Computed values

| Crystal | Case | Theory | Remark | Core-level W 4f7/2 binding-energy shift (relative to W bonded to O and 4 Cl in gaseous WOCl4, after adding the adsorbate-free surface's work function) [eV] |
|---|---|---|---|---|
| bare Rh(111) | W atom (in Cl2OW; bonded to O and 2 Cl, and to 2 Rh of the surface) of reacted WOCl4 (split into Cl2OW (on Rh) and 2 × Cl (on Rh)), coverage 1.01 per nm² | RPBE ΔSCF on r²SCAN+rVV10 geometries | not checked against measurements; other products may be lower; less sure for a transition metal in a compound | -4.71 |